Compound, Symmetry, System, Theory, Magnetic moment per atom [Bohr magnetons per atom]
cubic LiHfCoGe, #216, with the lattice vectors of LiHfIrGe, r2SCAN, 0.0
monoclinic C16H28CuN2O2, #15, "biaxial ε∥ = -2.25%, (100) plane", rVV10, 0.0
tetragonal Fe4CoNi15, #123, at 12 GPa, PBEsol, 1.1
tetragonal Cr2NiAu, #123, +1.2% [110] uniaxial strain, PBEsol, 0.0